{"compound": "Nb2Si2BiSb", "space_group": "P4mm", "method": "HSE06", "density of states within about 0.4 eV of the Fermi level [states/eV per atom]": 0.187}
{"compound": "trigonal Al₃MoNb₂N₆", "space_group": "P3m1, no. 156", "system": "point defect Hᵢ[0], cell size N_atoms = 48", "method": "OFR2", "remark": "doubtful: the cells may differ in a second way, such as a distortion that only some of them made, so their differences needn't come from the stated change", "density of states within about 0.4 eV of the Fermi level [states/eV per atom]": 0.379}
{"compound": "Sc3In2Al", "space_group": "P4/mmm", "system": "neutral Al vacancy, 24-atom cell", "method": "HSE12", "density of states within about 0.4 eV of the Fermi level [states/eV per atom]": 0.535}
{"compound": "rhombohedral Al₃NiTa₂", "space_group": "R-3m, no. 166", "system": "point defect Si_Al, 1/12 substitution", "method": "optB88-vdW", "density of states within about 0.4 eV of the Fermi level [states/eV per atom]": 0.493}
{"compound": "orthorhombic TiOBr (titanium(III) oxybromide)", "space_group": "Pmmn, no. 59", "method": "TM", "density of states within about 0.4 eV of the Fermi level [states/eV per atom]": 0.525}
{"compound": "Hf3S4Te2", "space_group": "P3m1", "system": "neutral Hf vacancy (site 3 of 3), 36-atom cell", "method": "LDA", "remark": "doubtful: the cell, or its vacuum, may be too small for this result", "density of states within about 0.4 eV of the Fermi level [states/eV per atom]": 0.249}
{"compound": "MgLa2Zn3In4", "space_group": "P-4m2", "method": "HISS", "density of states within about 0.4 eV of the Fermi level [states/eV per atom]": 0.271}
{"compound": "monoclinic Sc₄GeCBi", "space_group": "P2₁/m, no. 11", "system": "point defect Sb_Bi, 1/4 substitution", "method": "r²SCAN+SOC", "density of states within about 0.4 eV of the Fermi level [states/eV per atom]": 0.593}
{"compound": "orthorhombic RhW₃B₃", "space_group": "Cmcm, no. 63", "system": "point defect Bᵢ[0], cell size N_atoms = 42", "method": "r²SCAN-L", "density of states within about 0.4 eV of the Fermi level [states/eV per atom]": 0.390}
{"compound": "rhombohedral YCaTeSe", "space_group": "R3m, no. 160", "method": "HSE06", "density of states within about 0.4 eV of the Fermi level [states/eV per atom]": 0.339}
{"compound": "monoclinic TiZr₂N₂", "space_group": "C2/m, no. 12", "system": "point defect V_Zr[0] (4-fold site), cell size N_atoms = 30", "method": "PBEsol", "density of states within about 0.4 eV of the Fermi level [states/eV per atom]": 0.480}
{"compound": "hexagonal Lu₅Ge₃C", "space_group": "P6₃/mcm, no. 193", "method": "HSE06", "density of states within about 0.4 eV of the Fermi level [states/eV per atom]": 0.385}
{"compound": "tetragonal In₄Sb₃Se", "space_group": "I-42m, no. 121", "system": "point defect In_Sb[0] (site 1 of 2), cell size N_atoms = 32", "method": "HSE06", "density of states within about 0.4 eV of the Fermi level [states/eV per atom]": 0.186}
{"compound": "Cs2LiCdF6", "space_group": "Fm-3m", "method": "WC", "density of states within about 0.4 eV of the Fermi level [states/eV per atom]": 0.994}
{"compound": "ScZr4TiSi4", "space_group": "P4/m", "method": "r²SCAN", "density of states within about 0.4 eV of the Fermi level [states/eV per atom]": 0.788}
{"compound": "In2BiSbO4", "space_group": "P2/m", "method": "LDA", "remark": "doubtful", "density of states within about 0.4 eV of the Fermi level [states/eV per atom]": 0.184}
{"compound": "monoclinic Pd₂Ca₃As₄", "space_group": "C2/m, no. 12", "system": "point defect V_Ca[0] (site 1 of 2), cell size N_atoms = 36", "method": "PBEsol", "remark": "doubtful", "density of states within about 0.4 eV of the Fermi level [states/eV per atom]": 0.385}
{"compound": "TaMo7N8", "space_group": "Cm", "method": "HSE06", "density of states within about 0.4 eV of the Fermi level [states/eV per atom]": 0.262}
{"compound": "orthorhombic ordered Ti₂MnRh₂AuAl₁.₅Ga₀.₅", "space_group": "Fmm2, no. 42", "method": "r²SCAN", "density of states within about 0.4 eV of the Fermi level [states/eV per atom]": 0.372, "energy of mixing from Ti2MnRh2AuGa2 and Ti2MnRh2AuAl2 in the P-4m2 structure [meV/atom]": -0.530}
{"compound": "LaPd4P2", "space_group": "P42/mnm", "system": "neutral N interstitial, 28-atom cell", "method": "optB88-vdW", "density of states within about 0.4 eV of the Fermi level [states/eV per atom]": 0.529}
{"compound": "hexagonal AgTi₄C₃", "space_group": "P6₃/mmc, no. 194", "system": "point defect Au_Ag, 16.7% Au substitution", "method": "r²SCAN", "density of states within about 0.4 eV of the Fermi level [states/eV per atom]": 0.425}
{"compound": "monoclinic Ge₆Si₅C₃", "space_group": "Cm, no. 8", "system": "point defect V_Si[0] (site 5 of 5), cell size N_atoms = 28", "method": "r²SCAN", "density of states within about 0.4 eV of the Fermi level [states/eV per atom]": 0.120}
{"compound": "rhombohedral Al₂Cu₃Ag₂", "space_group": "R3m, no. 160", "system": "point defect V_Ag[0] (next to 9 Ag and 3 Cu), cell size N_atoms = 28", "method": "r²SCAN+D3(BJ)", "density of states within about 0.4 eV of the Fermi level [states/eV per atom]": 0.295}
{"compound": "hexagonal Ga₂Cu₃Y", "space_group": "P6₃/mmc, no. 194", "system": "point defect V_Cu[0] (7-fold site), cell size N_atoms = 36", "method": "HSE06", "density of states within about 0.4 eV of the Fermi level [states/eV per atom]": 0.366}
{"compound": "cubic FeHfBa₂O₆", "space_group": "Fm-3m, no. 225", "system": "point defect V_O[0], cell size N_atoms = 30", "method": "PBEsol", "remark": "doubtful: the cells may be in different spin or electronic states, so their differences needn't come from the stated change", "density of states within about 0.4 eV of the Fermi level [states/eV per atom]": 0.337, "spin polarisation near the Fermi level [%]": -39.88, "net spin moment of the cell [μB]": 11.53, "largest spin moment on one atom [μB]": 3.278}
{"compound": "rhombohedral Ni₃PdGeSi₃", "space_group": "R3, no. 146", "system": "point defect V_Si[0], cell size N_atoms = 32", "method": "r²SCAN", "remark": "doubtful: the average over energy may be far from the value at the Fermi level itself, and can even change the other way", "density of states within about 0.4 eV of the Fermi level [states/eV per atom]": 0.363}
{"compound": "cubic VCs₂Br₆", "space_group": "Fm-3m, no. 225", "system": "point defect Te_Br, 1/24 substitution", "method": "AM05", "density of states within about 0.4 eV of the Fermi level [states/eV per atom]": 0.495, "spin polarisation near the Fermi level [%]": 82.41, "net spin moment of the cell [μB]": 3.066, "largest spin moment on one atom [μB]": 1.117}
{"compound": "monoclinic Ni₄Pt₃PdFe₄Co₄", "space_group": "C2/m, no. 12", "method": "BEEF-vdW", "density of states within about 0.4 eV of the Fermi level [states/eV per atom]": 0.911, "spin polarisation near the Fermi level [%]": -62.57, "largest spin moment on one atom [μB]": 2.798}
{"compound": "trigonal TaZrC₂", "space_group": "P3m1, no. 156", "system": "point defect Zr_Ta[0] (site 1 of 3), cell size N_atoms = 36", "method": "r²SCAN+SOC", "density of states within about 0.4 eV of the Fermi level [states/eV per atom]": 0.249}
{"compound": "tetragonal Ga₄ZnIr", "space_group": "I4/mcm, no. 140", "system": "point defect V_Ir[0], cell size N_atoms = 24", "method": "r²SCAN", "density of states within about 0.4 eV of the Fermi level [states/eV per atom]": 0.375}
{"compound": "trigonal In₃CuRh₂La₃", "space_group": "P31m, no. 157", "system": "point defect Cu_In[0], cell size N_atoms = 27", "method": "r²SCAN+rVV10", "density of states within about 0.4 eV of the Fermi level [states/eV per atom]": 0.639}
{"compound": "hexagonal BiSnPt₂", "space_group": "P-6m2, no. 187", "system": "point defect Nᵢ[0], cell size N_atoms = 32", "method": "PBEsol", "density of states within about 0.4 eV of the Fermi level [states/eV per atom]": 0.411}